* reaction Ru(C6H6)(chd)* + O* → Ru(cyclo[CCHCHCHCHCH])(chd)* + OH* on Ru(10-15) precovered with 5.9 O per nm², 1.69 nm² cell, chd: 1,3-cyclohexadiene: r2SCAN+rVV10//rev-vdW-DF2 (remark: the same calculation in rev-vdW-DF2 missed its lab check on clean surfaces' barriers; the layer rearranges into a higher form than its reference, and a lower one may exist; an adsorbate's ring lies on the surface, and has nearly left its metal; the search may have missed a lower arrangement of the layer) activation barrier from the separately adsorbed reactants 1.28 eV